At the RPBE level, a 2D form of VSTe shows a largest local spin magnetic moment μ_spin of 1.171 μ_B. According to GGA-PBE, a 2D form of BiSbSTe₂ (under an in-plane biaxial strain of -1%) has an ionisation energy of 5.12 eV.